Calculated properties

[PBE0-D3(BJ)//ωB97X-D3(BJ)] gas-phase electron-impact dissociative ionization OF₂ + e⁻ → F⁺ + OF + 2e⁻ (remark: not checked against measurements): 0 K thermochemical threshold energy = 18.97 eV
[PBE0-D3(BJ)//ωB97X-D3(BJ)] process PbCl(g) + e⁻ → Pb(g) + Cl⁺(g) + 2e⁻ (remark: not checked against measurements; an atom's spin-orbit lowering may be too small): 0 K thermochemical threshold energy = 16.28 eV
[CCSD(T)//ωB97X-D3(BJ)] reaction InCl₂(OSiH₃)(g) + e⁻ → InCl(OSiH₃)⁻(g) + Cl(g) (remark: not checked against measurements): 0 K thermochemical threshold energy = 0.34 eV
[CCSD(T)//ωB97X-D3(BJ)] the gas-phase ion-pair formation e⁻ + Si(NMe2)(OH) → Si(OH)⁺ + NMe2⁻ + e⁻ (remark: not checked against measurements): 0 K thermochemical threshold energy = 10.18 eV
[B2GP-PLYP-D3(BJ)//ωB97X-D3(BJ)] gas-phase ion-pair formation e⁻ + Ir(EtCp)(CO)2 → Ir(EtCp)(CO)⁻ + CO⁺ + e⁻ (remark: not checked against measurements): 0 K thermochemical threshold energy = 15.46 eV
[CCSD(T)//ωB97X-D3(BJ)] the gas-phase dissociative electron attachment e⁻ + Cr(OH) → Cr + OH⁻ (remark: not checked against measurements): 0 K thermochemical threshold energy = 1.98 eV
[ωB97M-V//ωB97X-D3(BJ)] electron-impact fragmentation of (COF)₂ gas into the cation OCFCO⁺ and the atomic anion F⁻, parent molecule: oxalyl fluoride (remark: not checked against measurements): 0 K thermochemical threshold energy = 10.38 eV
[r2SCAN-D4//ωB97X-D3(BJ)] gas-phase dissociative ionization e⁻ + Fe(CO)3(SMe2) → Fe(CO)3⁺ + Me2S + 2 e⁻ (remark: not checked against measurements; a ground state's spin is unsure): 0 K thermochemical threshold energy = 9.24 eV
[ωB97M-V//ωB97X-D3(BJ)] gas-phase ion-pair formation e⁻ + MeSH → CH3⁺ + SH⁻ + e⁻, parent molecule: methanethiol (remark: not checked against measurements): 0 K thermochemical threshold energy = 10.64 eV
[PBE0-D3(BJ)//ωB97X-D3(BJ)] reaction IrF(NH₂)(g) + e⁻ → IrF⁺(g) + NH₂(g) + 2e⁻ (remark: not checked against measurements; a ground state's spin is unsure): 0 K thermochemical threshold energy = 13.07 eV
[r2SCAN-D4//ωB97X-D3(BJ)] the gas-phase ion-pair formation e⁻ + Al(SH)2 → Al(SH)⁺ + SH⁻ + e⁻ (remark: not checked against measurements): 0 K thermochemical threshold energy = 8.69 eV
[PBE0-D3(BJ)//ωB97X-D3(BJ)] gas-phase EI fragmentation TaCl₄(OCH₂CF₃) + e⁻ → [OCH₂CF₃]⁺ (rearrangement ion) + TaCl₄ + 2e⁻ (remark: not checked against measurements): 0 K thermochemical threshold energy = 11.84 eV
[ωB97M-V//ωB97X-D3(BJ)] the gas-phase dissociative electron attachment e⁻ + SbOCl → SbO⁻ + Cl (remark: not checked against measurements): 0 K thermochemical threshold energy = 1.88 eV
[ωB97M-V//ωB97X-D3(BJ)] electron-induced dipolar dissociation of gaseous TaF₃(OH) into TaF₃⁺ and OH⁻ (remark: not checked against measurements): 0 K thermochemical threshold energy = 11.23 eV
[PBE0-D3(BJ)//ωB97X-D3(BJ)] gas-phase dissociative electron attachment e⁻ + IrCp(CO)(PMe3) → Ir(CO)(PMe3)⁻ + Cp (remark: not checked against measurements): 0 K thermochemical threshold energy = 3.12 eV
[CCSD(T)//ωB97X-D3(BJ)] dissociative electron attachment to gas-phase YCl₃(OH₂) giving YCl₂(OH₂)⁻ (a weakly bound complex of fragments) + Cl (remark: not checked against measurements): 0 K thermochemical threshold energy = 4.57 eV
[ωB97M-V//ωB97X-D3(BJ)] gas-phase dissociative ionization e⁻ + HfCp(NH2) → Hf(NH2)⁺ + Cp + 2 e⁻ (remark: not checked against measurements; spin-contaminated): 0 K thermochemical threshold energy = 10.57 eV
[B2GP-PLYP-D3(BJ)//ωB97X-D3(BJ)] electron-impact fragmentation of LaCl₃(NH₃) gas into the cation LaCl₂(NH₃)⁺ and the atomic anion Cl⁻ (remark: not checked against measurements): 0 K thermochemical threshold energy = 7.27 eV
[PBE0-D3(BJ)//ωB97X-D3(BJ)] gas-phase dissociative ionization e⁻ + SiMe3 → SiMe2 + CH3⁺ + 2 e⁻ (remark: not checked against measurements): 0 K thermochemical threshold energy = 12.83 eV
[PBE0-D3(BJ)//ωB97X-D3(BJ)] gas-phase dissociative ionization e⁻ + GaMeF2 → GaMeF⁺ + F + 2 e⁻ (remark: not checked against measurements): 0 K thermochemical threshold energy = 12.62 eV
[PBE0-D3(BJ)//ωB97X-D3(BJ)] P(SH)⁻ + SH channel of dissociative attachment to P(SH)₂ in the gas phase (remark: not checked against measurements): 0 K thermochemical threshold energy = 1.51 eV
[PBE0-D3(BJ)//ωB97X-D3(BJ)] the gas-phase ion-pair formation e⁻ + InMe2(PH3) → InMe(PH3)⁺ + CH3⁻ + e⁻ (remark: not checked against measurements): 0 K thermochemical threshold energy = 7.98 eV
[CCSD(T)//ωB97X-D3(BJ)] gas-phase dissociative electron attachment e⁻ + MgH(OiPr) → MgH + OiPr⁻ (remark: not checked against measurements): 0 K thermochemical threshold energy = 2.53 eV
[ωB97M-V//ωB97X-D3(BJ)] gas-phase dissociative ionization e⁻ + AsHEt → AsEt⁺ + H + 2 e⁻ (remark: not checked against measurements): 0 K thermochemical threshold energy = 11.24 eV
[B2GP-PLYP-D3(BJ)//ωB97X-D3(BJ)] electron-impact fragmentation of VCl₃(SH) gas into the cation VCl₂(SH)⁺ and the atomic anion Cl⁻ (remark: not checked against measurements; the double hybrid and the other functionals disagree; spin-contaminated): 0 K thermochemical threshold energy = 9.30 eV
[B2GP-PLYP-D3(BJ)//ωB97X-D3(BJ)] electron-impact cracking of NbOF₃ gas to NbOF₂⁺ + F + 2e⁻ (remark: not checked against measurements): 0 K thermochemical threshold energy = 14.96 eV
[B2GP-PLYP-D3(BJ)//ωB97X-D3(BJ)] gas-phase dissociative electron attachment e⁻ + TeH(iPr) → Te(iPr) + H⁻ (remark: not checked against measurements; a structure keeps a stray imaginary mode): 0 K thermochemical threshold energy = 2.11 eV
[ωB97M-V//ωB97X-D3(BJ)] the gas-phase dissociative ionization e⁻ + WF5(NH2) → WF5 + NH2⁺ + 2 e⁻ (remark: not checked against measurements): 0 K thermochemical threshold energy = 14.34 eV
[r2SCAN-D4//ωB97X-D3(BJ)] gas-phase ion-pair formation e⁻ + SiMe(NMe2)2 → Si(NMe2)2⁺ + CH3⁻ + e⁻ (remark: not checked against measurements): 0 K thermochemical threshold energy = 9.16 eV
[B2GP-PLYP-D3(BJ)//ωB97X-D3(BJ)] electron-impact fragmentation of GeH₃I gas into the cation GeH₂I⁺ and the atomic anion H⁻ (remark: not checked against measurements): 0 K thermochemical threshold energy = 10.48 eV
[B2GP-PLYP-D3(BJ)//ωB97X-D3(BJ)] gas-phase dissociative ionization e⁻ + MoOCl(NMe2) → MoO(NMe2)⁺ + Cl + 2 e⁻ (remark: not checked against measurements; a ground state's spin is unsure): 0 K thermochemical threshold energy = 11.56 eV
[r2SCAN-D4//ωB97X-D3(BJ)] gas-phase reaction e + AlF(OH)₂ → OH⁺ + AlF(OH) + 2e (remark: not checked against measurements): 0 K thermochemical threshold energy = 18.26 eV